## SrCr4Se8 (space group R-3m), Nb substituting for Cr (site 1 of 2), 1 in 8
PBEsol+DMFT results
max. long-lived d moment (PM state): 3.060 μB
largest instantaneous d-electron local moment: 3.311 μB

## monoclinic Ag2Au5 (space group C2/c), (110) surface, slab thickness = 9.3 Å
DFT (r2SCAN) results
mean density of states in a window of roughly ±0.2 eV centred on EF: 0.282 states/eV per atom

## tetragonal Ga5Sc4Ca (space group P4/mmm), (110) surface, slab thickness = 9.5 Å
hybrid DFT (HSE06) results
work function φ: 3.68 eV

## hexagonal Y4ZnC2Bi (space group P-6m2), (11-20) surface, slab thickness = 9.1 Å
r2SCAN+SOC results
remark: doubtful: it includes the strain energy of another functional's geometry
γ_surf: 0.93 J m⁻²

## hcp Fe (space group P63/mmc), substitutional Ga atom (Ga(Fe)), 1 of 36 replaced
DFT (PBEsol) results
remark: doubtful: it relaxed to a cell whose proportions differ from the given one's by over 8%
mean density of states in a window of roughly ±0.4 eV centred on EF: 1.202 states/eV per atom
DOS spin polarization near EF: 1.16 %
net spin magnetic moment per cell: 3.436 μB
max. atomic spin moment ms: 1.048 μB

## rhombohedral Al2GaInO6 (space group R-3)
hybrid DFT (HSE06) results
calculated widest DOS gap near the Fermi level EF: 5.004 eV
calculated occupied-unoccupied gap: 5.004 eV

## tetragonal Ga5In3Sb8 (space group P-4m2), neutral vacant In site (Va(In)) (site 2 of 2), 32-atom supercell, referenced to the pure elements
PBEsol+D3 results
remark: doubtful: it includes the strain energy of another functional's geometry
formation enthalpy: 1.70 eV

## LaCoGeN (space group P4/nmm)
DFT (PBEsol) results
V/N: 15.5 A^3/atom

## Fe2Ti4As3, slab model of the (010) surface, ~11 Å slab cut parallel to the {10-10} planes of the hexagonal parent structure
DFT (PBEsol) results
calculated band gap: 0.00 eV

## cubic InFe7N2 (space group Fm-3m), Ga dopant on an In site (Ga(In)), 1 of 4 replaced
PBEsol+DMFT results
max. long-lived d moment (PM state): 2.789 μB
largest instantaneous d-electron local moment: 2.932 μB

## trigonal TlRbS (space group P3m1)
DFT (r2SCAN) results
V/N: 34.5 A^3/atom

## HfZr2Ru3 (space group P-3m1), (10-10) surface, 7.9 Å film
PET-MAD-S 1.6 (machine-learned potential) results
γ_surf: 2.61 J m⁻²

## Ag4Al3GaTe8 (space group P1)
DFT (PBEsol) results
formation energy from the elements: -0.23 eV/atom

## rhombohedral AgScNa2Cl6 (space group R3), neutral vacant Na site (Va(Na)) (site 1 of 2), 30-atom supercell, referenced to the pure elements
DFT (r2SCAN) results
formation enthalpy: 4.72 eV

## hexagonal Co2AsTe2 (space group P63/mmc)
DFT (LDA) results
calculated band gap: 0.00 eV

## orthorhombic TiGe3O8 (space group Pmmm), Al dopant on a Ge site (Al(Ge)) (site 2 of 3), 1 of 9 replaced
DFT (LDA) results
remark: doubtful: it includes the strain energy of another functional's geometry
substitution energy E_sub: -2.02 eV

## monoclinic Zn3Hg2CdTe6 (space group Pm), neutral antisite Cd on the Te sublattice (Cd(Te)) (site 1 of 6), 24-atom supercell, referenced to the pure elements
hybrid DFT (HSE06) results
remark: doubtful: it includes the strain energy of another functional's geometry
formation enthalpy: 2.49 eV

## monoclinic Al6GaAg2 (space group C2/m)
hybrid DFT (HSE06) results
calculated band gap: 0.00 eV

## orthorhombic Al2Ga3As3Sb2 (space group Imm2), neutral vacant As site (Va(As)) (next to 4 Al), calculated in a cell of 30 atoms
DFT (PBEsol) results
calculated widest DOS gap near the Fermi level EF: 0.213 eV
calculated occupied-unoccupied gap: 0.000 eV

## monoclinic Ga2MgGeO6 (space group C2/c), (100) surface, slab thickness = 8.3 Å
DFT (PBEsol) results
γ_surf: 0.29 J m⁻²

## tetragonal ZnMgSe2 (space group I-42d), (110) surface, slab thickness = 6.2 Å
DFT (r2SCAN) results
ionisation energy: 6.13 eV

## trigonal TiHf2Se6 (space group P-31m)
r2SCAN+D3(BJ) results
formation energy from the elements: -1.47 eV/atom

## orthorhombic In3AgCu2Mg6Ba3 (space group Fmm2)
SOGGA results
remark: doubtful: it includes the strain energy of another functional's geometry
mixing energy relative to BaMg2AgIn and BaMg2CuIn in the I4mm structure: -2.911 meV/atom

## trigonal SnCaTeO6 (space group P312), (11-20) surface, slab thickness = 5.3 Å
DFT (PBEsol) results
calculated band gap: 1.52 eV